Computed values

compound, symmetry, system, theory, E_vac − EF [eV]
Cu4NiY, No. 187, "(0001) surface plane, top layer 3 Cu, then YNiCu", DFT (r2SCAN), 4.5
Ga4Ca, No. 139, "(001) surface plane, top layer Ga, then 2 Ga", DFT (r2SCAN), 4.1
L12 GaNi3, -, "(100) surface plane, top layer NiGa, then 2 Ni", DFT (r2SCAN), 4.6
BaRhRuO6, P312, "(10-10) surface, ending in half a plane of BaO2 over Rh", DFT (r2SCAN), 4.7
cubic double perovskite OsBa2NaO6, -, "(111) surface plane, top layer half a layer of Na, then Ba", DFT (r2SCAN), 2.5
Ru3Ta, No. 166, "(10-11) surface plane, top layer half a layer of Ru, then 2 Ru and TaRu", DFT (r2SCAN), 4.6
B20 RhSi, No. 198, "(100) surface plane, top layer RhSi, then RhSi", DFT (r2SCAN), 4.5
InNi4Y, No. 216, "(111) surface plane, top layer 3 Ni, then Y", DFT (r2SCAN), 4.8
Cr6DyGe6, No. 38, "(010) surface plane, top layer 2 Ge, then 2 Cr", DFT (r2SCAN), 4.7
PtNi3Y4, No. 6, "(001) surface plane, top layer Y, then Ni, Ni, Y, Y and Ni", DFT (r2SCAN), 2.5
La5P4Se, No. 71, "(011) surface plane, top layer Se, then La", r2SCAN+rVV10, 4.1
Al7Au3Ho, No. 167, "(10-11) surface plane, top layer AuAl, then Ho", DFT (r2SCAN), 4.0
Sr3CuFe2O8, Pmmm, "(001) surface, ending in SrO over FeO2", DFT (r2SCAN), 2.9
Ti13S24, No. 2, "(110) surface plane, top layer Ti, then 12 S", DFT (r2SCAN), 4.6
Zn3Ti3N, No. 227, "(111) surface plane, top layer 3 Zn (out of Zn3N), then Zn", DFT (r2SCAN), 4.3
Ta6S, No. 2, "(001) surface plane, top layer TaS, then Ta", DFT (r2SCAN), 4.1
L21 InAg2Tb, -, "(100) surface plane, top layer TbIn, then 2 Ag", DFT (r2SCAN), 3.6
InPd2Ho2, No. 127, "(110) surface plane, top layer half a layer of In, then Ho", DFT (r2SCAN), 3.9
Zn2CuIrBa4, No. 187, "(0001) surface plane, top layer Ba, then IrZn", r2SCAN+rVV10, 2.5
AlGaIr2Co2Hf2, No. 115, "(101) surface plane, top layer half a layer of Co, then 2 Hf", DFT (r2SCAN), 3.5
WTi7N8, No. 225, "(110) surface plane, top layer Ti3WN4, then Ti4N4", DFT (r2SCAN), 3.4
Y6P2TeSe3, No. 12, "(001) surface plane, top layer Y, then Se", DFT (r2SCAN), 3.3
CuLa3, No. 63, "(021) surface plane, top layer La, then LaCu", DFT (r2SCAN), 3.0
VZnSF5, No. 2, "(100) surface plane, top layer half a layer of F, then F and F", DFT (r2SCAN), 6.6